PBEsol predicts that interstitial O in a stack of amorphous HfO2 between TaN(001) electrodes with 4.8 more O per nm² (3.2 Å inside the electrode from interface 1, 8.0×10¹³ per cm²) (remark: one site in one model; includes a wider rearrangement of the stack; only its sign was checked against measurements) has a shift of the electron barrier (positive if the effective work function rises) of 0.02 eV. LAK predicts that H on O's site in a stack of monoclinic HfO₂(010) between TiN(001) electrodes with 3.7 more O per nm² (2.0 Å from the electrode's outer plane at interface 1, at a site bonded to 2 Hf + 1 Ti, 9.4×10¹³ per cm²) (remark: one site in one model; only its sign was checked against measurements) has a shift of the electron barrier (positive if the effective work function rises) of -0.05 eV. PBEsol gives interstitial O in a stack of orthorhombic Hf0.5Zr0.5O2 between TiN(111) electrodes with 5.6 more O per nm² (1.2 Å from the electrode's outer plane at interface 1, 6.3×10¹³ per cm²) (remark: one site in one model; the defect moves or rebonds away from this site; the oxide holds a little charge at the Fermi level; only its sign was checked against measurements) a shift of the electron barrier (positive if the effective work function rises) of 0.01 eV. LAK predicts that N on O's site in a stack of amorphous HfO₂ between Ti₃AlC(001) electrodes (1.6 Å from the electrode's outer plane at interface 1, at a site bonded to 1 Al + 2 Hf, 7.2×10¹³ per cm²) (remark: one site in one model; only its sign was checked against measurements) has a shift of the electron barrier (positive if the effective work function rises) of 0.09 eV. HSE06 gives an oxygen vacancy in a stack of a-Ta₂O₅ between two TiN(001) electrodes (3.9 Å from the electrode's outer plane at interface 1, in the amorphous Ta2O5, at a site bonded to 2 Ta, 8.6×10¹³ per cm²) (remark: one site in one model; only its sign was checked against measurements) a shift of the electron barrier (positive if the effective work function rises) of 0.01 eV. r2SCAN predicts that an oxygen vacancy in a stack of (010)-oriented monoclinic ZrO₂ between two TiN(001) electrodes (2.0 Å from the electrode's outer plane at interface 2, at a site bonded to 1 Ti + 2 Zr, 9.2×10¹³ per cm²) (remark: one site in one model; includes a wider rearrangement of the stack; only its sign was checked against measurements) has a shift of the electron barrier (positive if the effective work function rises) of 0.10 eV.